DFT results

HSE06 + SOC predicts that the GaP1−xSbx (x = 0.5)/AlxGa1−xP (x = 0.0625) heterojunction (substrate: GaP0.75Sb0.25(001)) has a CBM of Al0.0625Ga0.9375P relative to GaP0.5Sb0.5 of -0.218 eV, a VBM of GaP0.5Sb0.5 relative to Al0.0625Ga0.9375P of 0.818 eV, a computed band gap Eg of GaP0.5Sb0.5 of 1.15 eV and a computed band gap Eg of Al0.0625Ga0.9375P of 1.75 eV.

HSE06 + SOC predicts that the ZnxCd1−xSe (x = 0.6875)/HgxMg1−xS (x = 0.5625) heterojunction (substrate: Zn0.6875Cd0.3125Se(001)) has a CBM of Hg0.5625Mg0.4375S relative to Zn0.6875Cd0.3125Se of -0.599 eV, a VBM of Zn0.6875Cd0.3125Se relative to Hg0.5625Mg0.4375S of 0.487 eV, a computed band gap Eg of Zn0.6875Cd0.3125Se of 1.91 eV and a computed band gap Eg of Hg0.5625Mg0.4375S of 1.80 eV.